GGA-PBEsol gives the band of the antisymmetric W-F stretch of F bonded to W (mixed with the W-O stretch of OH bonded to Ga and W; the lower in wavenumber of 2 such; one mode per cell) at the reacting site after the step O-WF5* + H2O → O-WF4(OH)* + HF (earlier: WF6 binds at O-H and loses F as HF) on a-InGaZnO4 with 6.9 surface OH sites per nm² (lateral cell size 1.2 nm²) (remark: not checked against measurements; one small patch, and a learned potential made the glass; the product may have lower forms) an IR intensity per cell with the field normal to the surface of 2.0 km/mol.

GGA-PBEsol gives the band of the skeletal bend at Si bonded to two C, N and O (mixed with the Si-N stretch of N bonded to two C and Si; skeletal bend at N bonded to two C and Si; one mode per cell) at the reacting site after the step O-H* + SiMe3(NC4H8) → O-SiMe2(NC4H8)* + CH4 on hydroxylated α-cristobalite SiO2(101) (single silanols, 4.9 OH/nm²) (lateral cell size 1.6 nm²) (remark: not checked against measurements; the product may have lower forms; less sure, as it couples to atoms that were held; rough, from few k-points) an infrared intensity per cell, sum of the two in-plane polarizations of 78 km/mol.